First-principles data

Q: What does ωB97X-D3(BJ) give for the transition state of the gas-phase reaction Hf(N(CH3)2)3Cp + cyclo[CH2SiH2CH2SiH2] → Hf(CH2SiH2CH2SiH2N(CH3)2)(N(CH3)2)2Cp (singlet path; second reactant: a molecular model of a carbosilane ring of two Si; surface modeled: a low-k organosilicate) (remark: another of the model's groups binds in the highest saddle, which may lie too low)?
A: The Hf-N distance (breaking bond) is 2.33 angstrom, the Mayer bond order of the breaking Hf–N bond is 0.42, the Si-C distance (breaking bond) is 2.13 angstrom, the Mayer bond order of the breaking Si–C bond is 0.65, the interatomic distance R(Hf-C) of the incipient bond is 2.56 angstrom and the Mayer bond order of the forming Hf-C bond is 0.46.

Task: estimate the ωB97X-D3(BJ) result for gaseous Hf(NMe2)(OH)⁻ (doublet, anion of: (dimethylamido)(hydroxo)hafnium).
Answer: internuclear separation R(Hf–N) 2.076 angstrom, internuclear separation R(Hf–O) 1.988 angstrom and bond angle ∠(N–Hf–O) 127 °